Calculated properties

With r²SCAN+rVV10, we obtain for La-substituted wurtzite Ga₀.₇₅Sc₀.₂₅N (8.33% cation-site substitution) (relaxed lattice parameters and positions (zero stress), one Ga₃₂Sc₁₂La₄N₄₈ SQS, no configurational averaging) (remark: this method missed its lab check) an optical dielectric constant normal to the c-axis of 6.08 and an out-of-plane optical dielectric constant (parallel to c) of 6.17.

With LDA, we obtain for B-substituted wurtzite GaN (8.33% cation-site substitution) ((0001) film, in-plane biaxial strain +1%, a single quasi-random Ga₄₄B₄N₄₈ configuration) (remark: the same calculation in r2SCAN+rVV10 missed its lab check) an optical dielectric constant normal to the c-axis of 5.72 and an out-of-plane optical dielectric constant (parallel to c) of 5.82.

With r²SCAN+rVV10, we obtain for wurtzite AlN with 8.33% Y on the cation sublattice, the Y atoms filling neighboring basal planes in turn (Al₄₄Y₄N₄₈ supercell, zero stress) (remark: this method missed its lab check) an optical dielectric constant normal to the c-axis of 4.53 and an out-of-plane optical dielectric constant (parallel to c) of 4.60.

Calculations on wurtzite GaN with Li on 4.17% of the cation sites and Nb on 4.17% of the cation sites (stress-free, one quasi-random Ga44Li2Nb2N48 cell) with HSE06 (remark: the same calculation in r2SCAN+rVV10 missed its lab check) yield an optical dielectric constant normal to the c-axis of 5.23 and an out-of-plane optical dielectric constant (parallel to c) of 5.40.

Calculations on wurtzite Al₀.₇₅Sc₀.₂₅N co-doped with Zn (8.33% of cation sites) and Hf (8.33% of cation sites) (relaxed lattice parameters and positions (zero stress), one Al₂₈Sc₁₂Hf₄Zn₄N₄₈ SQS, no configurational averaging) with r²SCAN+rVV10 (remark: this method missed its lab check) yield an optical dielectric constant normal to the c-axis of 5.19 and an out-of-plane optical dielectric constant (parallel to c) of 5.48.

With LDA, we obtain for wurtzite GaN co-doped with Mg (33.3% of cation sites) and Ta (16.7% of cation sites) (relaxed lattice parameters and positions (zero stress), one Ga₂₄Mg₁₆Ta₈N₄₈ SQS, no configurational averaging) (remark: the same calculation in r2SCAN+rVV10 missed its lab check) an optical dielectric constant normal to the c-axis of 5.99 and an out-of-plane optical dielectric constant (parallel to c) of 6.37.

Calculations on hafnium-doped wurtzite Al₀.₇₅Sc₀.₂₅N (6.25% of the cation sites) with 2.08% compensating cation vacancies ((0001) film, in-plane biaxial strain +1%, a single quasi-random Al₃₂Sc₁₂Hf₃N₄₈ configuration) with r²SCAN (remark: the same calculation in r2SCAN+rVV10 missed its lab check) yield an optical dielectric constant normal to the c-axis of 4.98 and an out-of-plane optical dielectric constant (parallel to c) of 5.29.

With r²SCAN+rVV10, we obtain for Si/C co-substituted wurtzite Al₀.₆₇Sc₀.₃₃N (2.08% of cation sites Si, 2.08% of anion sites C) (relaxed lattice parameters and positions (zero stress), one Al₃₁Sc₁₆SiCN₄₇ SQS, no configurational averaging) (remark: this method missed its lab check) an optical dielectric constant normal to the c-axis of 5.04 and an out-of-plane optical dielectric constant (parallel to c) of 5.30.